Computed values

Task: estimate the rev-vdW-DF2 result for HCN adsorbed on Ir(111) precovered with 3.9 C per nm² (1.03 nm² cell) (remark: the search may have missed a lower arrangement of the layer).
Answer: shortest bond from adsorbate N to surface Ir 1.95 Å, C-H bond length within the adsorbate 1.07 Å and C-N bond length within the adsorbate 1.16 Å

Task: estimate the scalar-relativistic LDA result for an isolated system of two neutral tellurium atoms (lowest electronic state found, spin-unrestricted) (remark: unlike r2SCAN's).
Answer: net number of unpaired spins (0.7 Å apart) 2

Q: What does scalar-relativistic ωB97M-V give for the W + Bi system (two neutral atoms in free space) (lowest electronic state found, relative to the separate atoms) (remark: not checked against measurements; lacks spin-orbit coupling, which matters here)?
A: The interaction energy (1.2 Å apart) is 152.6 eV, the interaction energy (1.3 Å apart) is 101.6 eV, the interaction energy (1.4 Å apart) is 67.75 eV, the interaction energy (1.5 Å apart) is 45.37 eV, the interaction energy (1.6 Å apart) is 29.55 eV and the interaction energy (1.8 Å apart) is 11.35 eV.

Task: estimate the optB88-vdW//r²SCAN+rVV10 result for the reaction [C6H6N]* + Hf(NO3)4 → NO3* + [C6H6N]Hf(NO3)3 at a full inhibitor layer of aniline (bound by aniline → C6H6N* + ½ H2; 5.4 per nm²), less one molecule per cell, on pristine Cu(111) (1.48 nm² cell) (remark: not checked against measurements; a higher saddle may lie on the way; a surface atom is drawn up, over an unknown barrier; an unconfirmed saddle).
Answer: transition-state energy (relative to the separated reactants) 1.78 eV and activation barrier (from the adsorbed state) 2.44 eV

Task: estimate the ωB97M-V//ωB97X-D3(BJ) result for the gas-phase dissociative electron attachment e⁻ + SiF3(StBu) → SiF2(StBu)⁻ + F (remark: not checked against measurements).
Answer: thermochemical threshold energy at 0 K 4.56 eV

Task: estimate the transition-state theory on ωB97M-V//r²SCAN+rVV10 result for methoxo(methyl)bis(methylcyclopentadienyl)hafnium adsorbed on amorphous SiO2 with 4.1 OH per 100 Å² of surface (1.45 nm² cell) (remark: not checked against measurements; one patch of a glass that a learned potential made; the reference surface relaxed to a lower form; the slab has a lower form).
Answer: Arrhenius activation energy of molecular desorption (250 °C) 1.51 eV, log10 of the rate constant of molecular desorption in s⁻¹ (150 °C) 1.9, log10 of the rate constant of molecular desorption in s⁻¹ (250 °C) 5.4, log10 of the rate constant of molecular desorption in s⁻¹ (350 °C) 7.7 and log10 of the rate constant of molecular desorption in s⁻¹ (450 °C) 9.4

Task: estimate the r²SCAN+rVV10 result for a polar o-phase (Pca21) HfO2 (100) film with 6 layers of metal ions and vacuum on both sides (polar axis c, with 2 NH3 taken up on each face per 25 Å² cell) (remark: not checked against measurements; it may have no barrier to the lower form; only metastable).
Answer: surface stress along the cell's 5.01 Å edge (positive if tensile) -1.77 N/m, surface stress perpendicular to the cell's 5.01 Å edge (positive if tensile) -2.43 N/m and magnitude of the shear surface stress along the cell's 5.01 Å edge 0.50 N/m

Task: estimate the LAK on r²SCAN geometries result for an O atom (bonded to 3 In and 1 Zn at 1.94 to 2.19 Å) in amorphous mixed oxide of indium, gallium and zinc in the atomic proportions 2:1:1 (defect-free, quenched sample 2) (remark: such values missed their lab check; a learned potential made the glass).
Answer: quadrupole coupling C_Q of ¹⁷O -1.61 MHz